Simulation summary

## SiF3CH3 adsorbed on Si-terminated HfSi(210) (axes b < c < a)
r2SCAN+rVV10//rev-vdW-DF2 results
remark: the same calculation in rev-vdW-DF2 missed its lab check on binding energies
Gibbs adsorption energy within the harmonic approximation at 200 °C and 10 Pa: 0.51 eV
Gibbs adsorption energy within the harmonic approximation at 300 °C and 10 Pa: 0.74 eV
Gibbs adsorption energy within the harmonic approximation at 400 °C and 10 Pa: 0.97 eV

## SiFI3 adsorbed on the (110) facet of Mo5Si3 with Si as the terminating layer
optB88-vdW//rev-vdW-DF2 results
remark: the same calculation in rev-vdW-DF2 missed its lab check on binding energies
Gibbs adsorption energy within the harmonic approximation at 200 °C and 10 Pa: 0.47 eV
Gibbs adsorption energy within the harmonic approximation at 300 °C and 10 Pa: 0.73 eV
Gibbs adsorption energy within the harmonic approximation at 400 °C and 10 Pa: 0.99 eV

## SiCl3I/Ti5Si3(0001) with mixed Si/Ti termination
r2SCAN+rVV10//rev-vdW-DF2 results
remark: the same calculation in rev-vdW-DF2 missed its lab check on binding energies; run without spin, with rev-vdW-DF2's change with spin added; the program warned about an electronic state
Gibbs adsorption energy within the harmonic approximation at 200 °C and 10 Pa: -1.28 eV
Gibbs adsorption energy within the harmonic approximation at 300 °C and 10 Pa: -1.02 eV
Gibbs adsorption energy within the harmonic approximation at 400 °C and 10 Pa: -0.76 eV

## cyclo[CH2CH2CH2CHCH] adsorbed on Mo/N-terminated β-Mo2N(001)
rev-vdW-DF2 results
remark: this method missed its lab check on binding energies
Gibbs adsorption energy within the harmonic approximation at 200 °C and 10 Pa: -0.32 eV
Gibbs adsorption energy within the harmonic approximation at 300 °C and 10 Pa: -0.03 eV
Gibbs adsorption energy within the harmonic approximation at 400 °C and 10 Pa: 0.26 eV

## HF on Al-terminated ZrAl3(110) with the ZrAl₃-type (D0₂₃) structure
rev-vdW-DF2 results
remark: this method missed its lab check on binding energies; some starts fell apart, so it may be short-lived
Gibbs adsorption energy within the harmonic approximation at 200 °C and 10 Pa: 0.68 eV
Gibbs adsorption energy within the harmonic approximation at 300 °C and 10 Pa: 0.88 eV
Gibbs adsorption energy within the harmonic approximation at 400 °C and 10 Pa: 1.08 eV

## HN(CH3)2 adsorbed on Al/Cu-terminated θ-CuAl2(101)
r2SCAN+rVV10//rev-vdW-DF2 results
remark: the same calculation in rev-vdW-DF2 missed its lab check on binding energies
Gibbs adsorption energy within the harmonic approximation at 200 °C and 10 Pa: -0.09 eV
Gibbs adsorption energy within the harmonic approximation at 300 °C and 10 Pa: 0.15 eV
Gibbs adsorption energy within the harmonic approximation at 400 °C and 10 Pa: 0.39 eV

## HCHO adsorbed on Al-terminated NiAl(100)
RPBE//rev-vdW-DF2 results
remark: the same calculation in rev-vdW-DF2 missed its lab check on binding energies
Gibbs adsorption energy within the harmonic approximation at 200 °C and 10 Pa: -0.72 eV
Gibbs adsorption energy within the harmonic approximation at 300 °C and 10 Pa: -0.46 eV
Gibbs adsorption energy within the harmonic approximation at 400 °C and 10 Pa: -0.20 eV

## ZrF3 adsorbed on Si-terminated ZrSi2(021) (axes c < a < b)
rev-vdW-DF2 results
remark: this method missed its lab check on binding energies
Gibbs adsorption energy within the harmonic approximation at 200 °C and 10 Pa: -1.63 eV
Gibbs adsorption energy within the harmonic approximation at 300 °C and 10 Pa: -1.35 eV
Gibbs adsorption energy within the harmonic approximation at 400 °C and 10 Pa: -1.07 eV

## Al(C2H5)2Cl* on γ-TiAl(110) with Al termination
rev-vdW-DF2 results
remark: this method missed its lab check on binding energies; some starts fell apart, so it may be short-lived
Gibbs adsorption energy within the harmonic approximation at 200 °C and 10 Pa: -0.11 eV
Gibbs adsorption energy within the harmonic approximation at 300 °C and 10 Pa: 0.17 eV

## CH3C(CH3)NH adsorbed on Al-terminated Ni2Al3(10-11)
rev-vdW-DF2 results
remark: this method missed its lab check on binding energies
Gibbs adsorption energy within the harmonic approximation at 200 °C and 10 Pa: -0.88 eV
Gibbs adsorption energy within the harmonic approximation at 300 °C and 10 Pa: -0.59 eV
Gibbs adsorption energy within the harmonic approximation at 400 °C and 10 Pa: -0.30 eV

## CH3N(CH3)CH2CHCH2 adsorbed on Ni/Si-terminated NiSi(010) (axes b < a < c)
rev-vdW-DF2 results
remark: this method missed its lab check on binding energies
Gibbs adsorption energy within the harmonic approximation at 200 °C and 10 Pa: -1.27 eV
Gibbs adsorption energy within the harmonic approximation at 300 °C and 10 Pa: -0.94 eV
Gibbs adsorption energy within the harmonic approximation at 400 °C and 10 Pa: -0.62 eV

## Rh(CH2CHCHCH2)Cp adsorbed on Rh(100)
r2SCAN+rVV10//rev-vdW-DF2 results
remark: the same calculation in rev-vdW-DF2 missed its lab check on binding energies; an adsorbate's ring lies on the surface, and has nearly left its metal
Gibbs adsorption energy within the harmonic approximation at 200 °C and 10 Pa: -3.37 eV
Gibbs adsorption energy within the harmonic approximation at 300 °C and 10 Pa: -3.08 eV
Gibbs adsorption energy within the harmonic approximation at 400 °C and 10 Pa: -2.80 eV

## CF2O/Ir(100)
r2SCAN+rVV10//rev-vdW-DF2 results
remark: the same calculation in rev-vdW-DF2 missed its lab check on binding energies
Gibbs adsorption energy within the harmonic approximation at 200 °C and 10 Pa: 0.36 eV
Gibbs adsorption energy within the harmonic approximation at 300 °C and 10 Pa: 0.62 eV
Gibbs adsorption energy within the harmonic approximation at 400 °C and 10 Pa: 0.88 eV

## Ti(CH3)2Cp2 adsorbed on Si/Ti-terminated C54-TiSi2(131) (axes a < b < c)
r2SCAN+rVV10//rev-vdW-DF2 results
remark: the same calculation in rev-vdW-DF2 missed its lab check on binding energies
Gibbs adsorption energy within the harmonic approximation at 200 °C and 10 Pa: -0.61 eV
Gibbs adsorption energy within the harmonic approximation at 300 °C and 10 Pa: -0.32 eV
Gibbs adsorption energy within the harmonic approximation at 400 °C and 10 Pa: -0.04 eV

## SiH3I adsorbed on Co/Si-terminated CoSi2(110)
optB88-vdW//rev-vdW-DF2 results
remark: the same calculation in rev-vdW-DF2 missed its lab check on binding energies
Gibbs adsorption energy within the harmonic approximation at 200 °C and 10 Pa: -0.11 eV
Gibbs adsorption energy within the harmonic approximation at 300 °C and 10 Pa: 0.14 eV
Gibbs adsorption energy within the harmonic approximation at 400 °C and 10 Pa: 0.39 eV

## BH2N(C(CH3)(NCH(CH3)2))(CH(CH3)2) adsorbed on the Co(0001) surface
optB88-vdW//rev-vdW-DF2 results
remark: the same calculation in rev-vdW-DF2 missed its lab check on binding energies; a lower, chelated state may have been missed
Gibbs adsorption energy within the harmonic approximation at 400 °C and 10 Pa: -0.08 eV

## CH3CHO/RuAl(110) with mixed Al/Ru termination
rev-vdW-DF2 results
remark: this method missed its lab check on binding energies
Gibbs adsorption energy within the harmonic approximation at 200 °C and 10 Pa: -0.25 eV
Gibbs adsorption energy within the harmonic approximation at 300 °C and 10 Pa: 0.03 eV
Gibbs adsorption energy within the harmonic approximation at 400 °C and 10 Pa: 0.30 eV

## CF2C(OH)CHC(CF3)OH* on Al/Cu-terminated η2-CuAl(001), Miller indices in the b < c < a setting
RPBE//rev-vdW-DF2 results
remark: the same calculation in rev-vdW-DF2 missed its lab check on binding energies
Gibbs adsorption energy within the harmonic approximation at 200 °C and 10 Pa: 0.71 eV
Gibbs adsorption energy within the harmonic approximation at 300 °C and 10 Pa: 1.04 eV
Gibbs adsorption energy within the harmonic approximation at 400 °C and 10 Pa: 1.36 eV

## NH3 on the Sc/Si-terminated ScSi(010) surface (c < a < b setting)
r2SCAN+rVV10//rev-vdW-DF2 results
remark: the same calculation in rev-vdW-DF2 missed its lab check on binding energies
Gibbs adsorption energy within the harmonic approximation at 200 °C and 10 Pa: -0.04 eV
Gibbs adsorption energy within the harmonic approximation at 300 °C and 10 Pa: 0.17 eV
Gibbs adsorption energy within the harmonic approximation at 400 °C and 10 Pa: 0.37 eV

## Si(CH3)3(OCH(CH2N(CH3)2)(CH3)) adsorbed on Cu(111)
r2SCAN+rVV10//rev-vdW-DF2 results
remark: the same calculation in rev-vdW-DF2 missed its lab check on binding energies
Gibbs adsorption energy within the harmonic approximation at 200 °C and 10 Pa: 0.21 eV
Gibbs adsorption energy within the harmonic approximation at 300 °C and 10 Pa: 0.50 eV
Gibbs adsorption energy within the harmonic approximation at 400 °C and 10 Pa: 0.79 eV

## adsorbed cyclo-CH2CH2CH2CHCH on the (111) surface of platinum
rev-vdW-DF2 results
remark: this method missed its lab check on binding energies
Gibbs adsorption energy within the harmonic approximation at 200 °C and 10 Pa: -0.32 eV
Gibbs adsorption energy within the harmonic approximation at 300 °C and 10 Pa: -0.04 eV
Gibbs adsorption energy within the harmonic approximation at 400 °C and 10 Pa: 0.24 eV